* Mg2NiAu (space group P4/mmm): r2SCAN nickel 3d occupation number per atom 9.1, mean energy of the filled nickel 3d states measured from the Fermi level -1.41 eV, gold 5d occupation number per atom 9.8, mean energy of the filled gold 5d states measured from the Fermi level -5.41 eV